First-principles data

With DD-r2SCANH with spin-orbit coupling, we obtain for Mg1 Po1 [F-43m] a calculated band gap of 1.7 eV. With r2SCAN+rVV10, we obtain for ordered K0.5Na0.5S [P63/mmc] a bulk modulus of 25 GPa. Calculations on HfNb2C3 [P-3m1] with DFT-r2SCAN yield a surface energy of the lowest termination of the easiest face of 1.66 J/m² and a work function of the lowest termination of the easiest face of 3.49 eV. With DFT-r2SCAN, we obtain for Fe5 Ga2 Si1 [P4/mmm] a volume of 12 Å³/atom.